Computed values

r2SCAN gives Gd2CuSi3 in Fmmm a bulk resistivity times mean free path along the axis where the product is largest of 44.5 ×10⁻¹⁶ Ω m².

r2SCAN predicts that HfTi2Se in Cmcm has a bulk resistivity times mean free path along the axis where the product is largest of 25.4 ×10⁻¹⁶ Ω m².

r2SCAN predicts that ordered Zr0.5Ti0.5Rh2Zn in P4/mmm has a bulk resistivity times mean free path along the axis where the product is largest of 43.3 ×10⁻¹⁶ Ω m².

r2SCAN gives Ni2CuZn3 in P4/mmm a bulk resistivity times mean free path along the axis where the product is largest of 10.1 ×10⁻¹⁶ Ω m².